compound & case & method & remark & result \\
\hline
hydroxylated m-HfO$_2$(-111) (2.3 terminal OH/nm², 2.3 bridging OH/nm²) & reaction C4H9S* + H* → BuSH at a full inhibitor layer of butanethiol (bound by BuSH + OH* → C4H9S* + H2O; 3.8 per nm²), 1.31 nm² cell & transition-state theory on r2SCAN+rVV10 & this method missed its lab check on layers' densities and losses; the loss may only thin the layer; the saddle may be that of another motion & log10 of the net rate per site in s⁻¹, ignoring competing reactions (150 °C) -3.0; log10 of the net rate per site in s⁻¹, ignoring competing reactions (250 °C) 1.1; log10 of the net rate per site in s⁻¹, ignoring competing reactions (350 °C) 3.8; log10 of the net rate per site in s⁻¹, ignoring competing reactions (450 °C) 5.8 \\
clean (110) facet of W & tricarbonyl(cycloheptatriene)molybdenum adsorbed on a full inhibitor layer of aniline (bound by aniline → C6H6N* + ½ H2; 2.7 per nm²), less one molecule per cell,, 1.48 nm² cell & transition-state theory on rev-vdW-DF2//r2SCAN+rVV10 & not checked against measurements; with estimated vibrations & Arrhenius activation energy of molecular desorption (250 °C) 1.33 eV; log10 of the rate constant of molecular desorption in s⁻¹ (150 °C) 5.7; log10 of the rate constant of molecular desorption in s⁻¹ (250 °C) 8.8; log10 of the rate constant of molecular desorption in s⁻¹ (350 °C) 10.8 \\
non-crystalline SiO$_2$ with 4.1 surface OH groups per square nanometer & bis(ethylcyclopentadienyl)ruthenium adsorbed on a full inhibitor layer of (tert-butyl)(dimethylamino)dimethylsilane (bound by SiMe2(tBu)(NMe2) + H* → SiC6H15* + C2H7N; 2.1 per nm²), 1.45 nm² cell & transition-state theory on HSE06-D3(BJ)//r2SCAN+rVV10 & not checked against measurements; one patch of a glass that a learned potential made; the slab has a lower form; with estimated vibrations & Arrhenius activation energy of molecular desorption (250 °C) 0.78 eV; log10 of the rate constant of molecular desorption in s⁻¹ (150 °C) 9.0; log10 of the rate constant of molecular desorption in s⁻¹ (250 °C) 10.8; log10 of the rate constant of molecular desorption in s⁻¹ (350 °C) 12.0 \\
clean (111) facet of Cu & reaction Ru(EtCp)2 → Ru(EtCp)* + EtCp* (Ru(EtCp)2 = bis(ethylcyclopentadienyl)ruthenium) at a full inhibitor layer of imidazole (bound by imidazole → C3H3N2* + ½ H2; 6.1 per nm²), 1.48 nm² cell & optB88-vdW//r2SCAN+rVV10 & not checked against measurements; a surface atom is drawn up, over an unknown barrier; from a constrained structure, not a true saddle & transition-state energy (relative to the separated reactants) 3.46 eV; activation barrier (from the adsorbed state) 4.30 eV \\
TiN(111), with a full layer of O in the places of the next N, and H on one O in three, carrying the product of O-H* + Ru(EtCp)2 → O-Ru(EtCp)* + EtCpH & reaction Ru(EtCp)* + H2 → RuH(EtCp)* + H* (with that H on an atom that held the fragment), 0.93 nm² cell & r2SCAN+rVV10 & the precursor's own reaction is doubtful; the reference surface relaxed to a lower form & length of the new H-O bond in the product 1.06 Å; length of the new Ru-H bond in the product 1.66 Å \\
clean (0001) facet of Ru & tricarbonyl(trimethylenemethane)ruthenium adsorbed on a full inhibitor layer of FC6H4NH2 (bound by FC6H4NH2 → C6H5NF* + ½ H2; 2.5 per nm²), 1.57 nm² cell & transition-state theory on r2SCAN+rVV10 & not checked against measurements; with estimated vibrations & Arrhenius activation energy of molecular desorption (250 °C) 0.60 eV; log10 of the prefactor of molecular desorption in s⁻¹ (250 °C) 17.6; log10 of the rate constant of molecular desorption in s⁻¹ (150 °C) 10.4; log10 of the rate constant of molecular desorption in s⁻¹ (250 °C) 11.8; log10 of the rate constant of molecular desorption in s⁻¹ (350 °C) 12.7 \\